formula  case  theory  remark  Eel(product complex) − Eel(separated reactants) [kJ mol⁻¹]
the aqueous cleavage of the Si-H bond of Si(OH)3-H by NH2O⁻  3 further explicit waters, etchant at 1 mol/L, associative path  ωB97M-V/SMD//B3LYP-D4  this method missed its lab check  -134.1
the aqueous cleavage of the Si-O bond of Si(OH)2F-OSiH3 (a cluster model of SiO2) by H3PO4  2 further explicit waters, etchant at 1 mol/L, associative path  ωB97M-V/SMD//B3LYP-D4  this method missed its lab check  -30.8
H₃O⁺-assisted Si–O bond cleavage by HF in the low-k organosilicate cluster model Si(OSiH₃)₂(CH₃)-OSiH₃ in aqueous solution  reactants plus 3 explicit H2O, preformed etchant complex conc. 1 M, associative mechanism  ωB97M-V/SMD//B3LYP-D4  this method missed its lab check  -51.9
the aqueous cleavage of the In-N bond of InCl2(H2O)-NHIn(OH)2(H2O) (a cluster model of InN) by H3PO4  3 further explicit waters, etchant at 1 mol/L, a path on which the metal first binds the new group  ωB97M-V/SMD//B3LYP-D4  this method missed its lab check; includes the metal's uptake of water; the metal may hold too few waters; forms with a further bridge, which can be much lower, were left out  -180.6
aqueous cleavage of the Si-O bond of Si(OH)-O at a corner of the prism Si6O9, on the edge between its two triangles, whose other corners bear H (a cluster model of SiO2) by water (helped by H3PO4)  associative pathway, 3 additional explicit waters, etchant concentration 1 mol/L  ωB97M-V/SMD//B3LYP-D4  this method missed its lab check  -38.3
F⁻/NH₄⁺-driven aqueous cleavage of the Si-N bond in the SiO_xN_y model cluster Si(OSiH₃)(NH₂)₂-NHSiH₃  reactants plus 3 explicit H2O, preformed etchant complex conc. 1 M, associative mechanism  ωB97M-V/SMD//B3LYP-D4  this method missed its lab check  -110.4
aqueous cleavage of the Si-O bond of Si(OSi(OH)3)2(OH)-OSi(OH)3 (a cluster model of SiO2) by H3PO4  associative pathway, 3 additional explicit waters, etchant concentration 1 mol/L  ωB97M-V/SMD//B3LYP-D4  this method missed its lab check  -58.0
the aqueous cleavage of the Si-O bond of Si(C(CH3)3)(OH)2-OSiH3 (a cluster model of a low-k film or a silane's monolayer) by HF  3 further explicit waters, etchant at 1 mol/L, associative path  ωB97M-V/SMD//B3LYP-D4  this method missed its lab check  -49.3